First-principles data

Formula, Case, Method, Remark, Enthalpy difference with respect to the P-3m1 structure [meV per atom]
fluorite-type cobalt disilicide, under an applied pressure of 4 GPa, WC, doubtful: it includes the strain energy of another functional's geometry, -291.2